| compound | case | functional | remark | ¹⁷O quadrupolar coupling constant C_Q [MHz] | integrated spin magnetization in the atom's Voronoi volume [electrons] |
|---|---|---|---|---|---|
| ferroelectric orthorhombic hafnium dioxide | C at the O position complexed with Sc at the Hf position (CO–ScHf), charge 0, spin 1/2, on the O site with 3 Hf at a mean 2.10 Å, about C1 symmetry, nucleus: O with 1 C at 1.42 Å, 1 Sc at 2.06 Å and 1 Hf at 2.14 Å, 1.42 Å from the atom with the most spin | r2SCAN on HSE06 geometries | this charge is never the stable one; the electron may be partly the host's own | -7.54 | 0.118 |